amorphous InGaZnO4 of low density (4.75 g/cm³), Ga atom (neighbours O at 1.79, 1.83, 1.89 and 1.94 Å; nearest metal Zn at 2.89 Å; 6.19 Å from the defect) at an O vacancy holding one H (charge 0; as H on metal; the missing O was bonded to 1 Ga and 2 Zn; nearest metals Ga at 1.7 Å, Zn at 2.8 Å, Zn at 2.8 Å, In at 3.0 Å and In at 3.6 Å); DFT (r2SCAN) (remark: a learned potential made the glass; this form is never the stable one in HSE06); site-projected s spin magnetisation (PAW sphere) 0.005 electrons; atomic p spin population (PAW sphere) 0.004 electrons; d-orbital spin population in the atom's PAW sphere 0.001 electrons